First-principles data

Calculations on nickel trialuminide in Pnma, orthorhombic with DFT (PBE) yield a mean density of states in a window of roughly ±0.4 eV centred on EF of 0.283 states/eV per atom. Calculations on Ti2MoWC2N2 in Pm with DFT (PBE) yield a mean density of states in a window of roughly ±0.4 eV centred on EF of 0.329 states/eV per atom, a spin polarization around the Fermi energy of -2.26 %, a largest single-site spin moment (m_max) of 0.573 μ_B and a ΔH_mix relative to TiWCN (P3m1) and TiMoCN (P3m1) of -0.944 meV/atom. Calculations on Nb_Zr in ZrTi2N3 in P-3m1, trigonal (doped with 25% niobium) with PBEsol+SOC yield a mean density of states in a window of roughly ±0.4 eV centred on EF of 0.410 states/eV per atom. With DFT (PBE), we obtain for Ta substituting for Hf in HfTi3 in P4/mmm (1 in 8) a mean density of states in a window of roughly ±0.4 eV centred on EF of 1.687 states/eV per atom. Calculations on Ir2GeSi in Pmm2, orthorhombic with DFT (PBE) yield a mean density of states in a window of roughly ±0.4 eV centred on EF of 0.451 states/eV per atom. Calculations on a neutral C vacancy in Hf2Ti2CN3 in R-3m (32-atom cell) with optB88-vdW yield a mean density of states in a window of roughly ±0.4 eV centred on EF of 0.321 states/eV per atom. Calculations on Sc substituting for Ti (site 1 of 3) in WTi3Si4 in Pmm2 (1 in 12) with DFT (PBEsol) yield a mean density of states in a window of roughly ±0.4 eV centred on EF of 0.577 states/eV per atom. Calculations on Zr_La in LaYCu2Sb4 in P4mm, tetragonal (1-in-4 replacement) with DFT (PBEsol) yield a mean density of states in a window of roughly ±0.4 eV centred on EF of 0.269 states/eV per atom. Calculations on O_i[0] in W2Ta3 in Fmmm, orthorhombic (35-atom supercell) with r2SCAN meta-GGA yield a mean density of states in a window of roughly ±0.4 eV centred on EF of 0.696 states/eV per atom. Calculations on a neutral Ru-on-Cu antisite in RuCuAl2 in P4/mmm (32-atom cell) with DFT (PBE) yield a mean density of states in a window of roughly ±0.4 eV centred on EF of 0.288 states/eV per atom. With AM05, we obtain for Sc4Ir7Si6 in Im-3m, cubic a mean density of states in a window of roughly ±0.4 eV centred on EF of 0.446 states/eV per atom. With PBE+D3(BJ), we obtain for TiSnS2Te2 in P3m1, trigonal a mean density of states in a window of roughly ±0.4 eV centred on EF of 0.531 states/eV per atom. With PBE+D3(BJ), we obtain for fcc aluminum a mean density of states in a window of roughly ±0.4 eV centred on EF of 0.415 states/eV per atom. With DFT-LDA, we obtain for AgAu in P63/mmc, hexagonal a mean density of states in a window of roughly ±0.4 eV centred on EF of 0.274 states/eV per atom, a maximum zone-centre vibrational frequency of the computational cell of 176.9 1/cm and a mixing energy relative to Au and Ag in the P63/mmc structure of -43.04 meV/atom. Calculations on v_N[0] (next to 4 B) in AlB2N2P in Imm2, orthorhombic (30-atom supercell) with DFT (PBEsol) yield a mean density of states in a window of roughly ±0.4 eV centred on EF of 0.209 states/eV per atom. With DFT-LDA, we obtain for a neutral O interstitial in ZrTi4N5 in I4/m (30-atom cell) a mean density of states in a window of roughly ±0.4 eV centred on EF of 0.375 states/eV per atom. With revPBE, we obtain for NbW3B4 in Amm2, orthorhombic a mean density of states in a window of roughly ±0.4 eV centred on EF of 0.368 states/eV per atom. With DFT (PBEsol), we obtain for Cd_Al (site 2 of 5) in WMoAl10 in P312, trigonal (1-in-30 replacement) a mean density of states in a window of roughly ±0.4 eV centred on EF of 0.222 states/eV per atom. Calculations on Y_Ta in a sheet of tantalum diselenide (doped with 25% yttrium) with optB88-vdW (remark: doubtful: the average over energy may be far from the value at the Fermi level itself, and can even change the other way) yield a mean density of states in a window of roughly ±0.4 eV centred on EF of 0.447 states/eV per atom. Calculations on the (010) facet of MnP-type palladium monogermanide in Pnma, orthorhombic (film 5.3 angstroms in thickness) with DFT (PBE) yield a mean density of states in a window of roughly ±0.4 eV centred on EF of 0.433 states/eV per atom. Calculations on a neutral Ru vacancy in NbRu2Al in Fm-3m (32-atom cell) with r2SCAN meta-GGA yield a mean density of states in a window of roughly ±0.4 eV centred on EF of 0.297 states/eV per atom. With DFT-LDA, we obtain for Al substituting for Si (3-fold site) in Si2CGe in Pmn21 (12.5% Al) a mean density of states in a window of roughly ±0.4 eV centred on EF of 0.108 states/eV per atom. Calculations on PtAu in P4/mmm with AM05 yield a mean density of states in a window of roughly ±0.4 eV centred on EF of 0.833 states/eV per atom. With r2SCAN meta-GGA, we obtain for O_N (site 1 of 2) in HfZr2N3 in Immm, orthorhombic (doped with 16.7% oxygen) a mean density of states in a window of roughly ±0.4 eV centred on EF of 0.335 states/eV per atom. With r2SCAN+rVV10, we obtain for beta-Ti3Au in Pm-3n a mean density of states in a window of roughly ±0.4 eV centred on EF of 0.981 states/eV per atom. With r2SCAN meta-GGA, we obtain for tetragonal lanthanum dicarbide in I4/mmm, tetragonal a mean density of states in a window of roughly ±0.4 eV centred on EF of 0.321 states/eV per atom. With DFT (PBEsol), we obtain for Zr_Hf[0] in HfZrN2 in P4/mmm, tetragonal (32-atom supercell) a mean density of states in a window of roughly ±0.4 eV centred on EF of 0.299 states/eV per atom. With DFT (PBEsol), we obtain for PtNiGe in I-4m2, tetragonal a mean density of states in a window of roughly ±0.4 eV centred on EF of 0.375 states/eV per atom. Calculations on FeCoPd4 in Cm, monoclinic with r2SCAN meta-GGA yield a mean density of states in a window of roughly ±0.4 eV centred on EF of 0.697 states/eV per atom, a spin polarization around the Fermi energy of -63.09 % and a largest single-site spin moment (m_max) of 3.326 μ_B. Calculations on SnGe in Imm2, orthorhombic with DFT-LDA yield a mean density of states in a window of roughly ±0.4 eV centred on EF of 0.076 states/eV per atom. With DFT (PBE), we obtain for v_Al[0] (site 2 of 4) in Nb3Al5 in Pmmm, orthorhombic (32-atom supercell) a mean density of states in a window of roughly ±0.4 eV centred on EF of 0.497 states/eV per atom. With DFT (PBEsol), we obtain for trititanium pentoxide in Cmcm, orthorhombic a mean density of states in a window of roughly ±0.4 eV centred on EF of 0.573 states/eV per atom, a spin polarization around the Fermi energy of 34.48 % and a largest single-site spin moment (m_max) of 0.488 μ_B.